Crystal & Symmetry & Case & Method & Remark & Result \\
\hline
gaseous SeH(NEtMe) & - & name: (ethylmethylamido)hydridoselenium & binary-encounter-Bethe (BEB) theory on Hartree-Fock orbitals with an ωB97M-V threshold & not checked against measurements & total electron-impact ionization cross section at 70 eV 14.6 Å²; total electron-impact ionization cross section at 100 eV 14.1 Å²; total electron-impact ionization cross section at 200 eV 11.0 Å²; total electron-impact ionization cross section at 500 eV 6.36 Å²; total electron-impact ionization cross section at 1000 eV 3.83 Å² \\
(100) facet of CoSi, Co/Si-terminated, with adsorbed NH2 & - & 1.17 nm² surface supercell & r2SCAN+rVV10//rev-vdW-DF2 & not checked against measurements; the surface itself rearranges; the slab's lower magnetic state isn't used & mean formation energy per adsorbate (8.5 per nm², against NH3(g) and H2(g)) -0.52 eV; mean formation energy per adsorbate (10.2 per nm², against NH3(g) and H2(g)) -0.43 eV; mean formation energy per adsorbate (11.1 per nm², against NH3(g) and H2(g)) -0.33 eV \\
oxygen vacancy (V_O) close to the interface between amorphous Al2O3 and amorphous InGaZn4O7 & - & 6.7 Å into the amorphous InGaZn4O7 from interface 2, total charge 0, reaction: the O vacancy + H2 → 2 H on its cations & r2SCAN+rVV10 & one path at one site in one model; not checked against measurements & forward barrier 0.76 eV \\
an isolated pair of neutral He and Sn atoms & - & lowest electronic state found, classical scattering by the repulsive part of the potential, He striking Sn at rest, by laboratory energy & scalar-relativistic r2SCAN & not checked against measurements & nuclear stopping cross section (at 103 eV) 11.6 eV Å²; nuclear stopping cross section (at 310 eV) 17.1 eV Å²; nuclear stopping cross section (at 1034 eV) 23.3 eV Å²; nuclear stopping cross section (at 3101 eV) 25.9 eV Å² \\
fluorinated monoclinic HfO2(-111), with 18.3 F per nm² & - & reaction HfCl3* + F* + HCl(g) → HfCl4* + HF(g) at a top Hf atom (originally bonded to already come out onto the surface, 6.3 Å from its site, and has 6 F), in a rebuilt form of the surface, 1.31 nm² cell & ωB97M-V//r2SCAN+rVV10 & not checked against measurements; a state may be metastable; includes a rearrangement of the surface; the surface has many rebuilt forms, and lower ones may exist; the surface is metastable, as it has a lower form & reaction energy of the ligand's uptake 0.51 eV \\
F2 on the fully Si–OH terminated 4H-SiC(0001) surface & - & associative (non-dissociative) adsorption at 1.02 nm⁻² & HSE06-D3//r2SCAN+rVV10 & not checked against measurements; an idealized termination; at best metastable, as a reacted form is lower in r2SCAN+rVV10 & adsorption energy (negative if bound) -0.03 eV \\
pristine C54 TiSi2(001) & - & C atom (bonded to O and Co, and to 2 Si and Ti of the surface) of intact adsorbed CoCp(CO)2, areal coverage of 0.64 per square nanometer & r2SCAN on r2SCAN+rVV10 geometries & the thin slab distorts; the surface is metastable, as it has a lower form; at best metastable, as a reacted form is lower; a bond of the surface opens & Bader charge of C (ground state) -0.94 e; Bader charge of C (with the core hole, counting its charge) -1.16 e; adsorbate's gain of Bader electrons with the core hole (which overstates the charge transfer) 0.85 \\
otherwise H-covered Si(001)-2×1 & - & reaction Ge2H6(g) → GeH3* + GeH3* (dissociative adsorption) at the two atoms of one dimer (bare Ge and bare Ge), 2.36 nm² cell & transition-state theory on r2SCAN+rVV10 & this method missed its lab check on barriers & log10 of the rate of crossing the barrier in s⁻¹ (from the gas at 1 Torr, per free site, 400 °C) 0.2; log10 of the rate of crossing the barrier in s⁻¹ (from the gas at 1 Torr, per free site, 600 °C) 0.5; log10 of the rate of crossing the barrier in s⁻¹ (from the gas at 1 Torr, per free site, 800 °C) 0.7; log10 of the rate of crossing the barrier in s⁻¹ (from the gas at 1 Torr, per free site, 1000 °C) 0.9; log10 of the rate constant of crossing the barrier in s⁻¹ (from the adsorbed state, 400 °C) 7.7; log10 of the rate constant of crossing the barrier in s⁻¹ (from the adsorbed state, 600 °C) 8.6 \\
β-N4Si3 & P63/m, hexagonal & Se incorporated on the N sublattice, N site, CN = 3 (Si), d_avg = 1.74 Å, M = 1 μB (q = -2), 0 μB (q = -3) & HISS & it has rearranged away from the named sites; one charge is never the lowest (negative U); the carrier changes its orbital on the way; one vibration describes it poorly; from an extrapolated curve; such barriers missed their lab check, and real ones can be far lower & classical capture barrier from the configuration-coordinate curves (electron capture at charge -2) 0.29 eV \\
CH2CH2CH2CHCH ring adsorbed on the silicon-terminated (210) face of TiSi (axes ordered b < c < a) & - & - & detailed balance with unit sticking on rev-vdW-DF2 & this method missed its lab check on binding energies & log10 of the desorption rate constant in s⁻¹ (200 °C) 8.4; log10 of the desorption rate constant in s⁻¹ (300 °C) 9.9; log10 of the desorption rate constant in s⁻¹ (400 °C) 10.8 \\
reactant complex for gas-phase oxidative addition of SiH2Cl2 to Ru(CO)4 to give Ru(SiH2Cl)Cl(CO)4 & - & calculated as a singlet & ωB97X-D3(BJ) & - & Si-Cl distance (bond that the reaction breaks) 2.07 Å; Si-Cl Mayer bond order (bond that the reaction breaks) 1.04; Ru-Si distance (bond that the reaction forms) 3.44 Å; Ru-Si Mayer bond order (bond that the reaction forms) 0.04; Ru-Cl distance (bond that the reaction forms) 2.62 Å; Ru-Cl Mayer bond order (bond that the reaction forms) 0.33 \\
amorphous SiO2 with Si-bound CH3 groups at an areal density of 4.1 nm⁻² & - & reaction RuO4 → RuO4 (which only trades O with the surface, and is left with no bond to it), 1.45 nm² surface unit cell & HSE06-D3(BJ)//r2SCAN+rVV10 & r2SCAN+rVV10 missed its lab check on barriers; a lower path may exist; may include the release of crowding strain; one patch of a glass that a learned potential made; the saddle may be that of another motion; the slab may have a lower form & transition-state energy (relative to the separated reactants) 2.06 eV \\
gas-phase reaction Al(EtCp)I2 → AlI2 + EtCp & - & - & RPBE//PBE0-D3(BJ) & not checked against measurements & reaction enthalpy at 298 K 236.6 kJ/mol \\
sinoite (N2OSi2) & - & vacancy–H complex (Vac_N–H_i), charge +1, spin 1/2, about C1 symmetry, nucleus: N with 3 Si at 1.69 to 1.74 Å, 1.69 Å from the atom with the most spin & HSE & this charge is never the stable one & principal ¹⁴N hyperfine value (smallest in size) 10.7 MHz; principal ¹⁴N hyperfine value (middle in size) 10.8 MHz; principal ¹⁴N hyperfine value (largest in size) 24.5 MHz; core-polarization part of the isotropic ¹⁴N hyperfine coupling -4.29 MHz \\
SiH2 adsorbed on the bare (0001) facet of Ru & - & associative (non-dissociative) adsorption at 0.99 nm⁻² & vdW-DF2 & partly dissociated, with a bond stretched by over 18%; at best metastable, as a reacted form is lower in r2SCAN+rVV10 & shortest bond from adsorbate Si to surface Ru 2.42 Å \\
amorphous HfO2 surface at a coverage of 6.7 OH per nm² & - & surface Hf atom (bonded to 6 O, and to F of the adsorbate; 3.1 Å below the adsorbate-free surface's top heavy atom) beside intact adsorbed XeF2, areal coverage of 0.84 per square nanometer & PBEsol ΔSCF on r2SCAN+rVV10 geometries & its lab check passed, but had no case like this; one small patch, and a learned potential made the glass; at best metastable, as a reacted form is lower; less sure for a transition metal in a compound & core-level Hf 4f7/2 binding-energy shift (relative to the substrate's own line) 0.40 eV \\
a-Al2O3 with a surface OH coverage of 7.2 per nm² & - & reaction C3H9OSi* + H* → C3H10OSi at a full inhibitor layer of (diethylamino)trimethylsilane (bound by SiMe3(NEt2) + H* → SiC3H9* + C4H11N; 2.7 per nm²), 1.11 nm² surface unit cell & transition-state theory on r2SCAN+rVV10 & this method missed its lab check on layers' densities and losses; one patch of a glass that a learned potential made; the slab has a lower form & Arrhenius activation energy of the forward reaction (250 °C) 0.36 eV; log10 of the prefactor of the forward reaction in s⁻¹ (250 °C) 13.0; log10 of the rate constant of the forward reaction in s⁻¹ (250 °C) 9.5; log10 of the reverse rate constant in s⁻¹ (250 °C) 12.4; Arrhenius activation energy of desorption of the gaseous product (250 °C) 0.99 eV; log10 of the prefactor of desorption of the gaseous product in s⁻¹ (250 °C) 18.6 \\
the gas-phase dissociation GaBrI → GaBr + I & - & - & PBE0-D3(BJ)//ωB97X-D3(BJ) & not checked against measurements & bond dissociation energy at 0 K 1.09 eV \\
the aqueous cleavage of the Si-O bond of Si(CH3)3-OSi(OH)3 (a cluster model of a silylated oxide or low-k film) by HO2⁻ (keeping its O-O bond) & - & 3 further explicit waters, etchant at 1 mol/L, associative path & r2SCAN-D4/SMD//B3LYP-D4 & this method missed its lab check; in ωB97M-V/SMD it lies below a neighboring minimum, so is no barrier from that side & Gibbs energy of the first transition state relative to the separated reactants (Si-O forms, 25 °C) 50.2 kJ/mol \\
reaction Ir(MeCp)* + O* → Ir* + cyclo[C(CH3)(O)CHCHCHCH]* on Ir(211) & - & - & rev-vdW-DF2 & this method missed its lab check; the saddle is only one stage's, and another may be higher; the barrier may be too low, as DFT didn't follow the whole path; DFT didn't follow the whole path & activation barrier from the separately adsorbed reactants 3.28 eV \\
one iridium atom on an unsupported, defect-free monolayer of InSe & - & adatom binding site, substrate supercell of 64 atoms & HSE06+rVV10 on r2SCAN+rVV10 geometries & - & highest filled level relative to the vacuum (on the atom's side) -5.88 eV; lowest empty level relative to the vacuum (on the atom's side) -4.26 eV \\
GaCl2(H2O)–NH2 molecule in water & - & before any attack on the bond shown by the dash, its lowest tautomer has a proton moved & ωB97M-V/SMD//B3LYP-D4 & - & Ga-N Wiberg bond order (bond to the leaving group) 0.48; intrinsic atomic orbital charge on the central Ga 1.08 e; intrinsic atomic orbital charge on the leaving N -0.78 e; HOMO energy -10.737 eV; LUMO energy (may be a diffuse state) 0.388 eV \\
Pd(OH)⁻ + OH channel of dissociative attachment to Pd(OH)2 in the gas phase & - & - & CCSD(T)//ωB97X-D3(BJ) & not checked against measurements & thermochemical threshold energy at 0 K 1.00 eV \\
aniline adsorbed on Si(100)-(2×1), with one NH2 and one H on each dimer, and every NH2 on the same side of the row & - & associative (non-dissociative) adsorption at 0.85 nm⁻² & rev-vdW-DF2//r2SCAN+rVV10 & not checked against measurements & adsorption energy (negative if bound) -0.63 eV \\